Computed values

An O atom (neighbours Ga at 1.87 Å (which has 4 O), Ga at 1.90 Å (4 O), In at 2.23 Å (6 O)) in low-density non-crystalline InGaZnO4 (mass density 5.24 g/cm³) (defect-free, quenched sample 1, 1 eV broadening, energy scale calibrated to ZnO's measured peak) was studied in LAK with a full core hole on r2SCAN geometries (remark: such values missed their lab check; a learned potential made the glass), where its O K-edge absorption threshold (taken at a cross-section of 0.25 Mb) equals 532.42 eV, its O K-edge absorption centroid position in the 528–548 eV window equals 538.13 eV, its energy position of peak 1 of 3 in the O K-edge X-ray absorption near-edge structure equals 534.5 eV, its hν at the 2nd of 3 O K-edge absorption maxima equals 540.9 eV and its photon energy at the 3rd of 3 O K-edge absorption maxima equals 545.0 eV.